First-principles data

formula	space group	case	method	result
rhombohedral TmTlS₂	R3̄m, rhombohedral	-	a learned potential, on slabs that it relaxed and DFT didn't	average surface energy of the equilibrium crystal shape from slabs relaxed with a machine-learned potential rather than DFT 0.46 J/m²; Wulff area fraction of the main facet family from slabs relaxed with a machine-learning potential but not with DFT 43 %; equilibrium morphology flatness from MLFF-optimised slabs without DFT re-optimisation 1.96; equilibrium crystal shape (ECS) elongation from MLFF-relaxed slabs without DFT relaxation 1; equilibrium morphology sphericity (slabs optimised by ML potential, not by DFT) 0.83
CaAl2Si2-type Cd₂BaAs₂	P3̄m1, trigonal	face: (0 0 1)	a learned potential, on slabs that it relaxed and DFT didn't	average surface energy of the equilibrium crystal shape from slabs relaxed with a machine-learned potential rather than DFT 0.53 J/m²; Wulff area fraction of the main facet family from slabs relaxed with a machine-learning potential but not with DFT 89 %; equilibrium morphology flatness from MLFF-optimised slabs without DFT re-optimisation 1; equilibrium crystal shape (ECS) elongation from MLFF-relaxed slabs without DFT relaxation 1.1; equilibrium morphology sphericity (slabs optimised by ML potential, not by DFT) 0.84; Wulff area fraction of {001} from slabs relaxed with a machine-learned potential and not with DFT 11 %
RuTeS	P213	-	a learned potential, on slabs that it relaxed and DFT didn't	average surface energy of the equilibrium crystal shape from slabs relaxed with a machine-learned potential rather than DFT 1.50 J/m²; Wulff area fraction of the main facet family from slabs relaxed with a machine-learning potential but not with DFT 52 %; equilibrium morphology flatness from MLFF-optimised slabs without DFT re-optimisation 1; equilibrium crystal shape (ECS) elongation from MLFF-relaxed slabs without DFT relaxation 1; equilibrium morphology sphericity (slabs optimised by ML potential, not by DFT) 0.94
trigonal AlSrGeH	P3m1, trigonal	face: (0 0 1)	a learned potential, on slabs that it relaxed and DFT didn't	average surface energy of the equilibrium crystal shape from slabs relaxed with a machine-learned potential rather than DFT 1.05 J/m²; Wulff area fraction of the main facet family from slabs relaxed with a machine-learning potential but not with DFT 28 %; equilibrium morphology flatness from MLFF-optimised slabs without DFT re-optimisation 1.11; equilibrium crystal shape (ECS) elongation from MLFF-relaxed slabs without DFT relaxation 1; equilibrium morphology sphericity (slabs optimised by ML potential, not by DFT) 0.96; Wulff area fraction of {001} from slabs relaxed with a machine-learned potential and not with DFT 17 %
Ce2N2BrCl	P4mm	-	a learned potential, on slabs that it relaxed and DFT didn't	average surface energy of the equilibrium crystal shape from slabs relaxed with a machine-learned potential rather than DFT 0.48 J/m²; Wulff area fraction of the main facet family from slabs relaxed with a machine-learning potential but not with DFT 66 %; equilibrium morphology flatness from MLFF-optimised slabs without DFT re-optimisation 3.72; equilibrium crystal shape (ECS) elongation from MLFF-relaxed slabs without DFT relaxation 1; equilibrium morphology sphericity (slabs optimised by ML potential, not by DFT) 0.68
Y3BPI	P3m1	-	a learned potential, on slabs that it relaxed and DFT didn't	average surface energy of the equilibrium crystal shape from slabs relaxed with a machine-learned potential rather than DFT 0.69 J/m²; Wulff area fraction of the main facet family from slabs relaxed with a machine-learning potential but not with DFT 48 %; equilibrium morphology flatness from MLFF-optimised slabs without DFT re-optimisation 2.06; equilibrium crystal shape (ECS) elongation from MLFF-relaxed slabs without DFT relaxation 1; equilibrium morphology sphericity (slabs optimised by ML potential, not by DFT) 0.82
orthorhombic Ga₆La₃Ba	Amm2, orthorhombic	-	a learned potential, on slabs that it relaxed and DFT didn't	average surface energy of the equilibrium crystal shape from slabs relaxed with a machine-learned potential rather than DFT 0.72 J/m²; Wulff area fraction of the main facet family from slabs relaxed with a machine-learning potential but not with DFT 51 %; equilibrium morphology flatness from MLFF-optimised slabs without DFT re-optimisation 2.33; equilibrium crystal shape (ECS) elongation from MLFF-relaxed slabs without DFT relaxation 1; equilibrium morphology sphericity (slabs optimised by ML potential, not by DFT) 0.81
hexagonal Ni₄Y₃I	P6̄m2, hexagonal	-	a learned potential, on slabs that it relaxed and DFT didn't	average surface energy of the equilibrium crystal shape from slabs relaxed with a machine-learned potential rather than DFT 0.80 J/m²; Wulff area fraction of the main facet family from slabs relaxed with a machine-learning potential but not with DFT 58 %; equilibrium morphology flatness from MLFF-optimised slabs without DFT re-optimisation 2.93; equilibrium crystal shape (ECS) elongation from MLFF-relaxed slabs without DFT relaxation 1; equilibrium morphology sphericity (slabs optimised by ML potential, not by DFT) 0.77